Computed values

We ran r2SCAN meta-GGA on Ga2PdMg4 (Cmmm) and found that its volume per atom is 18.8 Å³/atom.